First-principles data

- hexagonal Ag2AuPt (P-6m2), (11-20) slab, 5.6-Å-thick slab: MS-PBEl (remark: doubtful: it includes the strain energy of another functional's geometry) surface energy per unit area 1.3 J/m²
- Ba2Cu4AsSb3 (C222), Cd substituting for Sb (4-fold site), 1 in 9: OFR2 (remark: doubtful: it includes the strain energy of another functional's geometry) energy of substitution 0.6 eV